rev-vdW-DF2 predicts that subsurface interstitial F under the Rh(100) surface (1.7 F atoms/nm², most stable site 2.15 to 4.3 Å deep) has a height of the fluorine atom over the uppermost atoms of the pristine surface of -2.65 Å, a d_min(F–Rh) of 2.01 Å and a F Bader charge of -0.62 e. rev-vdW-DF2 predicts that atomic F on the N-terminated ε-TaN(10-11) surface (1.2 F atoms/nm², most stable site) has a height of the fluorine atom over the uppermost atoms of the pristine surface of 1.31 Å, a d_min(F–Ta) of 1.91 Å and a F Bader charge of -0.67 e.